DFT results

monoclinic Nb$_6$AsP$_5$ (#5), neutral As-on-P antisite (site 2 of 3), pure-element reservoirs, 36-atom supercell by DFT-PBE => E$_f$ 0.74 eV
rhombohedral Al$_3$GaN$_2$As$_2$ (#160), neutral Ga-on-As antisite (next to 4 Al), pure-element reservoirs, 32-atom supercell by DFT-PBEsol => E$_f$ 1.08 eV
rock-salt ScN, neutral Sc-site vacancy, 32-site supercell, μ_Sc at the Sc-rich limit by DFT-r2SCAN (remark: doubtful) => E$_f$ 10.19 eV
tetragonal AlInCu$_2$Se$_4$ (#82), neutral Al self-interstitial, pure-element reservoirs, 32-atom supercell by DFT-PBEsol => E$_f$ 2.31 eV
trigonal Ga$_3$N$_2$P (#156), neutral N-site vacancy (site 1 of 4), pure-element reservoirs, 36-atom supercell by DFT-r2SCAN (remark: doubtful: it includes the strain energy of another functional's geometry) => E$_f$ 2.52 eV
monoclinic SnMg$_4$SiO$_8$ (#10), neutral Si-on-Mg antisite (6-fold site), pure-element reservoirs, 28-atom supercell by PET-OMat-S (machine-learned potential) => E$_f$ 4.91 eV
ZnCd2SSe2 (Cm), neutral Se-on-S antisite, 30-atom cell, from the pure elements by DFT-PBE => E$_f$ 0.04 eV
AlZr$_2$N MAX phase, neutral N-site vacancy, pure-element reservoirs, 32-atom supercell by DFT-PBEsol (remark: doubtful: it includes the strain energy of another functional's geometry) => E$_f$ 4.98 eV
GeSnO4 (Pmn21), neutral Sn-on-Ge antisite, 24-atom cell, from the pure elements by DFT-PBEsol => E$_f$ 0.11 eV
Si3GeO8 (C2), neutral Li interstitial, 24-atom cell, from the pure elements by SCAN (remark: doubtful: it includes the strain energy of another functional's geometry) => E$_f$ -0.10 eV
monoclinic Mo$_2$W$_2$S$_3$Te$_5$ (#6), neutral Te-on-W antisite (next to 6 Te), pure-element reservoirs, 24-atom supercell by rev-vdW-DF2 => E$_f$ 2.93 eV
CaMg2I6, neutral Mg vacancy in a sheet, 27-atom cell, from the pure elements by DFT-PBEsol => E$_f$ 4.61 eV
hexagonal Mo$_3$WSe$_8$ (#187), neutral Mo-site vacancy (site 1 of 2), pure-element reservoirs, 36-atom supercell by PBE+D3(BJ) => E$_f$ 5.41 eV
rhombohedral TaLi$_2$SbO$_6$ (#146), neutral Li self-interstitial, pure-element reservoirs, 40-atom supercell by DFT-r2SCAN (remark: doubtful: it includes the strain energy of another functional's geometry) => E$_f$ -0.33 eV
cubic MgO (#225), neutral F in an interstitial position, 32-site supercell, μ_O at the O-rich limit by DFT-PBEsol => E$_f$ 2.32 eV
rhombohedral Hf$_3$Si$_3$N$_8$ (#146), neutral Si-site vacancy, pure-element reservoirs, 28-atom supercell by DFT-PBEsol => E$_f$ 6.70 eV
Si3CGe2 (P3m1), neutral Ge vacancy (site 1 of 4), 36-atom cell, from the pure elements by DFT-r2SCAN (remark: doubtful: it includes the strain energy of another functional's geometry) => E$_f$ 2.26 eV
triclinic Sn$_3$HfS$_8$ (#1), neutral Sn-site vacancy (site 2 of 3), pure-element reservoirs, 24-atom supercell by PBE+D3(BJ) => E$_f$ 3.38 eV
hexagonal MgLi$_{11}$ (#187), neutral Li-site vacancy (site 3 of 6), 48-site supercell, μ_Li at the Li-rich limit by rSCAN (remark: doubtful: it includes the strain energy of another functional's geometry) => E$_f$ 0.60 eV
orthorhombic CrO$_3$ (#40), neutral O-site vacancy (site 1 of 3), 32-site supercell, μ_O at the O-rich limit by r²SCAN+rVV10 (remark: doubtful) => E$_f$ 1.21 eV
monoclinic Ga$_3$In$_4$As$_7$ (#8), neutral In-site vacancy (site 3 of 4), pure-element reservoirs, 42-atom supercell by r²SCAN+rVV10 (remark: doubtful: it includes the strain energy of another functional's geometry) => E$_f$ 3.47 eV
MgI$_2$, neutral I-site vacancy in a sheet, 36-site supercell, μ_I at the I-rich limit by DFT (LDA) (remark: doubtful: it includes the strain energy of another functional's geometry) => E$_f$ 3.79 eV
SnGe (P3m1), neutral Sn vacancy (next to 4 Sn), 32-atom cell, Sn-rich by DFT-PBE => E$_f$ 1.07 eV
beta-Si$_3$N$_4$ (#176), neutral Si-site vacancy, 28-site supercell, μ_Si at the Si-rich limit by DFT-PBE => E$_f$ 11.30 eV
cubic GeSn$_7$ (#215), neutral Sn-site vacancy (next to 4 Sn), 32-site supercell, μ_Sn at the Sn-rich limit by PBE+D3(BJ) (remark: doubtful) => E$_f$ 1.48 eV
monoclinic In$_2$GeSiO$_7$ (#8), neutral H in an interstitial position, pure-element reservoirs, 33-atom supercell by BLYP+D3(BJ) (remark: doubtful: it includes the strain energy of another functional's geometry) => E$_f$ 0.74 eV
K3Na3B2S6 (P-1), neutral B-on-S antisite (site 1 of 3), 28-atom cell, from the pure elements by DFT-PBE (remark: doubtful: it includes the strain energy of another functional's geometry) => E$_f$ 5.52 eV
AlSb (F-43m), neutral Sb vacancy, 54-atom cell, Sb-rich by DFT-r2SCAN (remark: doubtful: it includes the strain energy of another functional's geometry) => E$_f$ 3.91 eV
orthorhombic Ba$_3$K$_3$Rb$_2$ (#51), neutral Ba-on-K antisite (next to 3 Ba, 7 K and 4 Rb), pure-element reservoirs, 32-atom supercell by PBE+D3 (remark: doubtful: it includes the strain energy of another functional's geometry) => E$_f$ 0.16 eV
hexagonal La$_2$O$_2$S, neutral La-site vacancy, pure-element reservoirs, 30-atom supercell by DFT-PBEsol => E$_f$ 12.41 eV
monoclinic TiHfSi$_4$ (#11), neutral Hf-on-Ti antisite, pure-element reservoirs, 24-atom supercell by WC (remark: doubtful: it includes the strain energy of another functional's geometry) => E$_f$ 0.05 eV
HfTi2N3 (P-3m1), neutral N vacancy (next to 6 Ti), 24-atom cell, from the pure elements by DFT-PBE => E$_f$ 2.68 eV